First-principles data

Fr3HF2 (P-3m1) by DFT-r2SCAN => C13 13.65 GPa, C33 26.43 GPa, C44 11.95 GPa, Poisson's ratio (Voigt–Reuss–Hill average) 0.287, v_L (polycrystal) 2.159 km s⁻¹, transverse sound velocity v_t of the polycrystalline aggregate 1.180 km s⁻¹
PbMoO₄ (lead(II) molybdate) (I4₁/amd) by DFT-PBEsol => C13 49.96 GPa, C33 148.7 GPa, C44 15.70 GPa, Poisson's ratio (Voigt–Reuss–Hill average) 0.381, v_L (polycrystal) 3.931 km s⁻¹, transverse sound velocity v_t of the polycrystalline aggregate 1.726 km s⁻¹ [experiment: PbMoO4 (I41/a): Poisson's ratio 0.35, longitudinal speed of sound 3.74 km/s, transverse speed of sound 1.899 km/s (298 K, Hill average from single-crystal elastic constants, ultrasonic pulse)]
ordered Cs₀.₅K₀.₅ZnSb (P3̄m1) by DFT-PBEsol => C13 7.83 GPa, C33 33.60 GPa, C44 12.10 GPa, Poisson's ratio (Voigt–Reuss–Hill average) 0.220, v_L (polycrystal) 3.371 km s⁻¹, transverse sound velocity v_t of the polycrystalline aggregate 2.019 km s⁻¹
EuCo₄P₃ (P4/mmm), on the lattice of EuCu4P3 by DFT-r2SCAN => C13 19.54 GPa, C33 64.23 GPa, C44 55.44 GPa, largest single-site spin moment (m_max) 6.723 μB, Poisson's ratio (Voigt–Reuss–Hill average) 0.060, v_L (polycrystal) 4.138 km s⁻¹
Mn₂Ni₃Ge (P6₃/mmc) by DFT-PBEsol => C13 109.8 GPa, C33 339.0 GPa, C44 54.72 GPa, largest single-site spin moment (m_max) 3.601 μB, Poisson's ratio (Voigt–Reuss–Hill average) 0.300, v_L (polycrystal) 5.745 km s⁻¹
NaLiNb2Te4 (P-3m1) by DFT-r2SCAN => C13 30.11 GPa, C33 82.40 GPa, C44 31.76 GPa, Poisson's ratio (Voigt–Reuss–Hill average) 0.235, v_L (polycrystal) 3.956 km s⁻¹, transverse sound velocity v_t of the polycrystalline aggregate 2.329 km s⁻¹
Mg₂Al₂S₃Te₂ (P3̄m1) by rev-vdW-DF2 => C13 12.71 GPa, C33 53.35 GPa, C44 13.64 GPa, Poisson's ratio (Voigt–Reuss–Hill average) 0.254
Pb₃SeO₆ (R3̄) by DFT-PBEsol => C13 63.72 GPa, C33 135.8 GPa, C44 36.85 GPa, Poisson's ratio (Voigt–Reuss–Hill average) 0.367, v_L (polycrystal) 3.718 km s⁻¹, transverse sound velocity v_t of the polycrystalline aggregate 1.704 km s⁻¹
Au3NbSeTe3 (R3m) by DFT-r2SCAN => C13 20.21 GPa, C33 55.38 GPa, C44 19.01 GPa, Poisson's ratio (Voigt–Reuss–Hill average) 0.266, v_L (polycrystal) 2.650 km s⁻¹, transverse sound velocity v_t of the polycrystalline aggregate 1.496 km s⁻¹
Al₃N₂As (R32) by rVV10 => C13 8.94 GPa, C33 21.89 GPa, C44 0.36 GPa, Poisson's ratio (Voigt–Reuss–Hill average) 0.328
Y₂O (P3̄m1) by DFT-PBEsol => C13 52.52 GPa, C33 144.0 GPa, C44 17.63 GPa, Poisson's ratio (Voigt–Reuss–Hill average) 0.324, v_L (polycrystal) 4.909 km s⁻¹, transverse sound velocity v_t of the polycrystalline aggregate 2.505 km s⁻¹
CaLaSe₂ (P4/mmm) by DFT (LDA) => C13 17.99 GPa, C33 174.8 GPa, C44 24.32 GPa, Poisson's ratio (Voigt–Reuss–Hill average) 0.261, v_L (polycrystal) 4.791 km s⁻¹, transverse sound velocity v_t of the polycrystalline aggregate 2.724 km s⁻¹
BaGe₃O₄ (P6̄2c) by DFT-r2SCAN => C13 23.34 GPa, C33 181.7 GPa, C44 40.55 GPa, Poisson's ratio (Voigt–Reuss–Hill average) 0.267
Ti₂CrIr₂NiGa₂ (P4̄m2) by DFT (LDA) => C13 208.7 GPa, C33 279.6 GPa, C44 123.3 GPa, largest single-site spin moment (m_max) 1.098 μB, magneto-crystalline anisotropy energy per atom (positive values indicate an easy axis) -0.061 meV atom⁻¹, MAE per unit volume (positive for easy-axis anisotropy) -0.748 MJ/m³
Pd₂CuGa (P4/mmm) by DFT-PBEsol => C13 155.5 GPa, C33 223.8 GPa, C44 94.27 GPa, Poisson's ratio (Voigt–Reuss–Hill average) 0.328, v_L (polycrystal) 5.078 km s⁻¹, transverse sound velocity v_t of the polycrystalline aggregate 2.568 km s⁻¹
Li₂ZrBr₆ (P3̄1m) by rev-vdW-DF2 => C13 5.04 GPa, C33 24.72 GPa, C44 5.41 GPa, Poisson's ratio (Voigt–Reuss–Hill average) 0.249
Al3PAs2 (I-4m2) by DFT-PBEsol => C13 58.23 GPa, C33 113.4 GPa, C44 53.70 GPa, Poisson's ratio (Voigt–Reuss–Hill average) 0.272, empirical Vickers hardness estimate 6.260 GPa, v_L (polycrystal) 6.348 km s⁻¹
CsKSe (P4/nmm) by DFT-PBEsol => C13 12.85 GPa, C33 28.13 GPa, C44 5.97 GPa, median optical transition energy 5.098 eV, Poisson's ratio (Voigt–Reuss–Hill average) 0.308, v_L (polycrystal) 2.642 km s⁻¹
ordered ScSb₂O₄Br₀.₅Cl₀.₅ (I4/mmm) by DFT-r2SCAN => C13 37.53 GPa, C33 95.97 GPa, C44 32.25 GPa, Poisson's ratio (Voigt–Reuss–Hill average) 0.260, v_L (polycrystal) 5.254 km s⁻¹, transverse sound velocity v_t of the polycrystalline aggregate 2.990 km s⁻¹
SrLa2S2F4 (I4/mmm) by DFT-r2SCAN => C13 65.55 GPa, C33 139.2 GPa, C44 49.36 GPa, Poisson's ratio (Voigt–Reuss–Hill average) 0.280, v_L (polycrystal) 5.495 km s⁻¹, transverse sound velocity v_t of the polycrystalline aggregate 3.038 km s⁻¹
RhPtAl₂ (P4/mmm) by DFT-PBEsol => C13 177.3 GPa, C33 266.1 GPa, C44 104.5 GPa, Poisson's ratio (Voigt–Reuss–Hill average) 0.315, v_L (polycrystal) 5.549 km s⁻¹, transverse sound velocity v_t of the polycrystalline aggregate 2.886 km s⁻¹
Al₂TeO₆ (P3̄1m) by DFT-PBEsol => C13 154.1 GPa, C33 393.4 GPa, C44 204.2 GPa, Poisson's ratio (Voigt–Reuss–Hill average) 0.218, v_L (polycrystal) 9.079 km s⁻¹, transverse sound velocity v_t of the polycrystalline aggregate 5.449 km s⁻¹
In2O6BrCl (R3m) by DFT-r2SCAN => C13 12.89 GPa, C33 19.35 GPa, C44 5.01 GPa, Poisson's ratio (Voigt–Reuss–Hill average) 0.331, v_L (polycrystal) 2.679 km s⁻¹, transverse sound velocity v_t of the polycrystalline aggregate 1.347 km s⁻¹
HfIr₂Cu (P4/mmm) by DFT-r2SCAN => C13 203.0 GPa, C33 346.2 GPa, C44 131.7 GPa, Poisson's ratio (Voigt–Reuss–Hill average) 0.306, v_L (polycrystal) 4.750 km s⁻¹, transverse sound velocity v_t of the polycrystalline aggregate 2.512 km s⁻¹